With LDA on rescaled PBEsol geometries, we obtain for the (2 2 -1) surface of RuAl [Pm-3m] (unreconstructed, vicinal to (110), second lowest-energy edge termination in PBEsol at midway chemical potentials, whose least coordinated atom is Ru with 7 neighbours, with 0.5 fewer Al atoms per period than the crystal and its terraces would have) (remark: not checked against measurements) a specific surface energy (chemical potentials midway between the pure elements' limits) of 3.5 J m-2.

With r²SCAN+rVV10, we obtain for the reaction Si-CH3 + HF → Si-F + CH4 of one molecule with one Si-CH3 bond in a-SiC:H with 42 at.% H (modeled as Si40C44H60) (at one 1.86 Å bond picked as typical, with the attacked Si bonded to 4 C, and the leaving C to 3 H and 1 Si at angles of 107°, 113° and 114° to the bond, in the product) (remark: the glass is a bond-switching model) a Si–F distance (attacked atom to the molecule's F) of 1.62 angstrom.

With transition-state theory on rev-vdW-DF2//r²SCAN+rVV10, we obtain for bis(ethylbenzene)molybdenum adsorbed on a full inhibitor layer of 3-hexyne (bound by hexyne → C6H9* + ½ H2; 2.8 per nm²), less one molecule per cell, on pristine TiN(100) (lateral cell area 1.78 nm², under 10 Pa of gas) (remark: not checked against measurements; a structure isn't fully relaxed; with estimated vibrations) a log10 of the equilibrium fractional coverage of the molecular (non-dissociated) precursor state at 250 °C, ignoring its reactions of -7.2.

Calculations on yttrium-site potassium in cubic Y2O3 [Ia-3] (8a site, CN = 6 (O), d_avg = 2.28 Å) with DD-RSH-CAM yield a spectral width of the emission at T = 300 K (e⁻ capture, initial q = -1) of 0.72 eV.

With DD-PBE0 on HSE06 geometries, we obtain for a defect pair of silicon-site zirconium and a native oxygen interstitial in low quartz (SiO2) (charge +2, spin 1, about C1 symmetry, nucleus: Si with 4 O at 1.56 to 1.91 Å, 2.76 Å from the atom with the most spin) a spin-up minus spin-down electron count in the atom's Voronoi cell of 0.020 electrons.

Calculations on an O atom (neighbours Ga at 1.81 Å (which has 4 O), In at 2.01 Å (4 O), Zn at 2.02 Å (4 O); 1.88 Å from the defect) at an O vacancy (charge +2; the missing O was bonded to 2 In, 1 Ga and 1 Zn; nearest metals Ga at 2.1 Å, Zn at 2.4 Å, In at 2.4 Å, In at 2.6 Å and Ga at 3.2 Å) in non-crystalline In–Ga–Zn oxide with [In]:[Ga]:[Zn] = 2:1:2 with r²SCAN with a full core hole (remark: such values missed their lab check; a learned potential made the glass) yield a chemical shift of the O K absorption edge onset vs. the same atom with the defect absent of 0.13 eV and an O K-edge absorption centroid shift relative to the same atom without the defect of -0.01 eV.

With transition-state theory on r²SCAN+rVV10, we obtain for the reaction Ru(acac)2(CO)2 → Ru(acac)2(CO)* + CO (Ru(acac)2(CO)2 = bis(acetylacetonato)dicarbonylruthenium) on model native oxide of Cu: Cu2O(100), bridging OH coverage 5.6 per nm² (lateral cell area 1.43 nm², under 10 Pa of gas) (remark: this method missed its lab check on sticking probabilities; with estimated vibrations) a log10(ν / s⁻¹) of the reaction out of the adsorbed state at 250 °C of 11.7 and a decadic logarithm of the rate coefficient in s⁻¹ for reaction out of the adsorbed state at 250 °C of -3.1.

Calculations on the dissociation of adsorbed Rh(C2H4) into adsorbed Rh and adsorbed C2H4 on the mixed Al/Rh-terminated RhAl(110) surface with rev-vdW-DF2 (remark: this method puts whole depositions too far uphill) yield a reaction energy with each species adsorbed separately of 0.29 eV.

Calculations on anatase-phase TiO2 in which 2 In and 1 Mo replace Ti atoms in a cell of 8 formula units (lowest in energy of the arrangements tried, cell shape and volume relaxed, space group P1, parent anatase cell axes with a ≤ b) with LDA (remark: the same calculation in r2SCAN+rVV10 missed its lab check; the cell is polar, so this may be a frozen ferroelectric's response) yield an a-axis soft-mode frequency of 41 1/cm, a b-axis soft-mode frequency of 43 1/cm, a soft phonon frequency for polarization along c of 300 1/cm, a relative contribution of the soft mode to the lattice dielectric constant along a of 0.11, a fraction of the b-axis ionic permittivity due to the soft mode of 0.24 and a soft-mode dielectric strength normalised to the sum over all polar phonons (E ∥ c) of 0.11.

With a collision-limit estimate on r²SCAN-D4//PBE0-D3(BJ), we obtain for the gas-phase reaction MoPhCl5 → MoCl5 + Ph (remark: not checked against measurements) a log10 of an upper bound on the high-pressure rate constant in s⁻¹ at 200 °C of 9.9, a log10 of an upper bound on the high-pressure rate constant in s⁻¹ at 300 °C of 11.5 and a log10 of an upper bound on the high-pressure rate constant in s⁻¹ at 400 °C of 12.6.

Calculations on the gas-phase reaction HfCl4 + SiH3OSiOSiH3 → Hf(SiCl(OSiH3)2)Cl3 (second reactant: a molecular model of a twofold Si, which is a silylene; surface modeled: silica) with CCSD(T)//ωB97X-D3(BJ) (remark: not checked against measurements; its basis overbinds saddles with such heavy atoms, so the barrier is probably too low) yield a singlet TS enthalpy at 298 K with respect to the isolated reactants (step 2 of 2) of -37.0 kJ mol⁻¹.

Calculations on the etch step *RhF + *F → RhF2(g) (the Rh is an adatom, and takes F from the terrace) on Rh(111) with its terrace covered by 9.1 F per nm² (periodic surface cell, 0.99 nm² in area) with RPBE//r²SCAN+rVV10 (remark: not checked against measurements; another form of the site takes a further ligand with no barrier; its electronic state is in doubt; r2SCAN+rVV10's magnetism here may be an artefact; the open-shell product is less sure) yield a ΔE_rxn (to separated products) of 0.06 eV.

Calculations on the band of the Al-N stretch of NH2 bonded to Al and Hf (mixed with the motion of the slab's own bonds; one mode per cell) at the reacting site after the step N-H* + Hf(NMe2)4 → N-Hf(NMe2)3* + HNMe2 on AlN(10-10) fully covered with Al–NH2 and N–H groups (one adsorbate per top-layer Al or N) (computational cell 0.9 nm² in area) with PBEsol (remark: not checked against measurements; the product may have lower forms) yield a surface-normal component of the infrared intensity per cell of 19 km/mol.

Calculations on a Ga atom (neighbours O at 1.80, 1.83, 1.86 and 1.87 Å; nearest metal Zn at 2.92 Å; 2.41 Å from the defect) at interstitial H (charge +1; as a hydroxyl; nearest metals Ga at 2.4 Å, In at 2.7 Å, Ga at 2.8 Å, Zn at 2.9 Å and Ga at 2.9 Å) in amorphous InGaZnO4 of low density (5.53 g/cm³) with r²SCAN ΔSCF (remark: not checked against measurements; a learned potential made the glass; without the cell's charged background, about 0.2 eV higher per unit of positive charge) yield a Ga 2p XPS binding energy shift vs. the mean over Ga atoms in the defect-free film of 0.29 eV.

Calculations on the reaction N-H* + Ru(dmpd)2 → N-Ru(dmpd)* + Hdmpd (Ru(dmpd)2 = bis(2,4-dimethylpentadienyl)ruthenium) at a full inhibitor layer of acetic acid (bound by AcOH + NH2* → C2H3O2* + NH3; 4.3 per nm²) on amorphous Si3N4, surface groups: 4.3 NH2/nm² + 4.3 NH/nm² (lateral cell area 1.16 nm², under 10 Pa of gas) with transition-state theory on r²SCAN+rVV10 (remark: not checked against measurements; a higher saddle may lie on the way; a spectator ligand has slipped on or left its metal; its edge-sharing tetrahedra may be unusually reactive; one patch of a glass that a learned potential made; the slab has a lower form; with estimated vibrations) yield an Arrhenius activation energy of the reaction from the adsorbed state at 250 °C of 3.36 eV, a log10(ν / s⁻¹) of the reaction out of the adsorbed state at 250 °C of 12.9, a decadic logarithm of the rate coefficient in s⁻¹ for reaction out of the adsorbed state at 250 °C of -19.5, a base-10 logarithm of the reverse rate coefficient in s⁻¹ at 250 °C of 8.6 and a log10 γ (γ = reaction probability per collision) at 250 °C of -31.7.

Calculations on a defect pair of a vacancy and a chlorine interstitial defect in diamond cubic Si (N↑ − N↓ equivalent to 1 μB at q = +2 and 0 μB at q = +1) with HSE06 (remark: may be a broken-symmetry spin state; such barriers missed their lab check, and real ones can be far lower) yield a hole capture barrier E_b (classical, CCD, initial charge state q = +1) of 0.02 eV and an activation barrier for capture of a hole at charge +1, Marcus model of 0.02 eV.

Calculations on rutile SnO2 [P42/mnm] with HSE06 (as a correction to r²SCAN forces) yield a unit-cell edge length a of 4.756 angstrom and a c of 3.194 angstrom. In experiments on SnO2 (P42/mnm), a = 4.73, c = 3.18 Å (cassiterite).

With ωB97X-D3(BJ), we obtain for gaseous Se(NCO)2⁺ (doublet, cation of: bis(isocyanato)selenium) a stockholder (Hirshfeld) charge on Se of 0.72 e, a least positive Hirshfeld charge on one isocyanato ligand of 0.13 e, a most positive Hirshfeld charge on one isocyanato ligand of 0.15 e, a Hirshfeld spin population ρ_spin(Se) of 0.60, a lowest Hirshfeld spin population on one isocyanato ligand of 0.19 and a highest Hirshfeld spin population on one isocyanato ligand of 0.21.

Calculations on silicon-site aluminum in sinoite (Si2N2O) (charge +1, spin 1, about C1 symmetry, nucleus: N with 2 Si at 1.69 to 1.71 Å and 1 Al at 1.79 Å, 2.9 Å from the atom with the most spin) with HSE06 yield a p-projected spin magnetization within the atom's PAW sphere of 0.053 electrons.

Calculations on a free-standing 1.09 nm thick (111) film of RuSi [Pm-3m] (13 atomic layers, both faces Si-terminated) with r²SCAN (remark: not checked against measurements) yield an energy ΔE above the bulk crystal at T = 0 K with diamond-phase Si as the reservoir for atoms in excess of stoichiometry of 0.218 eV/atom and a nominal-area surface energy γ (0 K, excess atoms at the chemical potential of bulk Si in the diamond structure) of 1.54 J m-2.

Calculations on interstitial O at the Σ3 (112)[1-10] symmetric tilt grain boundary in fluorite CoSi2 (1 solute atom per 1.04 nm²) with PBEsol (remark: not checked against measurements) yield a segregation energy at the most stable site, relative to an interstitial site in bulk CoSi2 (negative = favourable) of -1.46 eV.

With B3LYP-D4/C-PCM with 12 explicit outer waters, we obtain for the [Ga(H2PO2)(H2O)5]2+ cation in aqueous media (octahedral, singlet, ligand bound by 1 O; ligand, in any protonation state: hypophosphite) a mean Ga–O_ligand bond distance of 1.948 angstrom, an average gallium–water bond length of 2.007 angstrom, a number of solute–H···OH₂ hydrogen bonds to the outer waters of 9 and a number of solute–outer water hydrogen bonds with the solute as acceptor of 3.

Calculations on the H2SO4-facilitated splitting of the Si–N linkage of Si(NH2)2(OH)-NHSiH3 (a molecular model of silicon nitride) by water in aqueous media (3 extra explicit H2O, [preassociated etchant] = 1 M, associative mechanism) with LC-ωPBE-D3(BJ)/SMD//B3LYP-D4 (remark: this method missed its lab check; the change with temperature is unreliable; probably overstates the barrier, as another protonated group would leave first; ωB97M-V's Si-N barriers are far below those from measured etch rates) yield a log₁₀(k_TST/s⁻¹) per bond (80 °C, [preassociated etchant] = 1 M) of 5.9 and a log₁₀(k_TST/s⁻¹) per bond (160 °C, [preassociated etchant] = 1 M) of 7.3.

With ωB97M-V//ωB97X-D3(BJ), we obtain for the gas-phase ion-pair formation e⁻ + GaMe2I → GaMeI⁺ + CH3⁻ + e⁻ (remark: not checked against measurements) a thermodynamic threshold (T = 0 K) of 9.79 eV.

With r²SCAN+rVV10//rev-vdW-DF2, we obtain for CHNH* → CH* + NH* on Ru(10-11) (remark: not checked against measurements) a reaction energy with each species adsorbed separately of -1.30 eV.

With r²SCAN, we obtain for carbon-site fluorine in 4H-SiC (4H, q = +1, C site (4 × Si at 1.89 Å)) (remark: such values missed their lab check; the frozen core may make Si's shifts 10 to 20% too large) a ΔE_B(Si 2p) relative to the perfect crystal (initial state, mean of 2 atoms 1.8 Å from the defect centre) of 1.45 eV, a ΔE_B(Si 2p) relative to the perfect crystal (initial state, mean of 2 atoms 2.6 Å from the defect centre) of 0.40 eV, a ΔE_B(Si 2p) relative to the perfect crystal (initial state, mean of 2 atoms 2.9 Å from the defect centre) of 0.47 eV, a Si 2p E_B(defective) − E_B(pristine) in the initial-state picture for an atom 3.4 Å from the defect centre of 0.39 eV and a Si 2p E_B(defective) − E_B(pristine) in the initial-state picture for an atom 4.6 Å from the defect centre of 0.52 eV.

With r²SCAN, we obtain for a Ga atom (bonded to 5 O; to 4 O without the defect; 3.75 Å from the defect) at an O vacancy (charge +2; the missing O was bonded to 2 In and 1 Ga; nearest metals In at 2.2 Å, Ga at 2.9 Å, Zn at 3.2 Å, In at 3.4 Å and Ga at 3.8 Å) in non-crystalline In–Ga–Zn oxide with [In]:[Ga]:[Zn] = 2:1:1 (remark: such values missed their lab check; a learned potential made the glass; the sign means little, as η is near 1) a C_Q(⁷¹Ga) of -16.2 MHz and an asymmetry η_Q of the quadrupole coupling tensor of 0.90.

With TASK on r²SCAN geometries, we obtain for Al-substituted 4H-SiC (P63mc, dopant concentration 7.6×10²⁰ cm⁻³, 1.56% of C positions) (neutral dopant in a periodic supercell, hexagonal site with 4 Si neighbors, undoped r2SCAN lattice parameters, 3m site symmetry, without SOC) (remark: not checked against measurements; another form is close in energy, and other methods may prefer it) a theoretical mean energy of the second-lowest minority-spin impurity band in the gap (above the valence band edge) of 1.54 eV, a theoretical bottom of the second-lowest minority-spin impurity band in the gap (above the valence band edge) of 1.27 eV, a theoretical top of the second-lowest minority-spin impurity band in the gap (above the valence band edge) of 1.75 eV, a filling of the second-lowest minority-spin impurity band in the gap of 50 %, a share on Al of the second-lowest minority-spin impurity band in the gap of 20 % and a weight of the second-lowest minority-spin in-gap impurity band on the atoms neighboring Al of 31 %.

Calculations on a free-standing (0001) film of 4 cation layers cut from wurtzite (P63mc) GaN (2×2 cell, with 3 × (F⁻ added on the positive face and H⁺ added on the negative face) per 35 Å² cell) with LDA on r²SCAN+rVV10 geometries (remark: not checked against measurements; rough, as the bare film leaves this phase) yield a total-energy change per pair of compensating surface charges, relative to the bare film, with HF consumed (negative if favored) of -3.274 eV.

With a collision-limit estimate on ωB97M-V//PBE0-D3(BJ), we obtain for the gas-phase reaction Zr(NMe2)3(hfac) → Zr(NMe2)3 + hfac (hfac: hexafluoroacetylacetonato) (remark: not checked against measurements) a log10 of an upper bound on the high-pressure rate constant in s⁻¹ at 200 °C of -38.2, a log10 of an upper bound on the high-pressure rate constant in s⁻¹ at 300 °C of -27.8 and a log10 of an upper bound on the high-pressure rate constant in s⁻¹ at 400 °C of -20.5.

With ωB97M-V/C-PCM//B3LYP-D4, we obtain for the aqueous cleavage of the Si-O bond of Si(OH)2-O in the ring Si(OH)2O(SiH2O)2 (a cluster model of strained SiO2) by HF with H3O⁺ (3 extra explicit H2O, [preassociated etchant] = 1 M, associative mechanism) (remark: this method missed its lab check) a relative Gibbs energy of the pre-reactive complex (25 °C, separated reactants as zero) of 34.4 kJ mol⁻¹, a Gibbs energy of activation for TS1 measured from the separated reactants (Si-F formation and H transfer, 25 °C) of 75.3 kJ mol⁻¹, a relative Gibbs energy of intermediate 1 (adduct, 25 °C, separated reactants = 0) of 60.4 kJ mol⁻¹, a Gibbs energy ΔG of transition state 2 (transfer of hydrogen) relative to the infinitely separated reactants at 25 °C of 62.5 kJ mol⁻¹, a G_rel of intermediate 2 (adduct, 25 °C, reference: reactants at infinite separation) of 40.6 kJ mol⁻¹ and a ΔG_PC relative to isolated reactants (T = 25 °C) of -3.5 kJ mol⁻¹.

With r²SCAN-D4//ωB97X-D3(BJ), we obtain for the gas-phase electron-impact dissociative ionization e + WCl3Br → WCl2Br⁺ + Cl + 2e (remark: not checked against measurements; a ground state's spin is unsure) a thermodynamic threshold (T = 0 K) of 12.01 eV.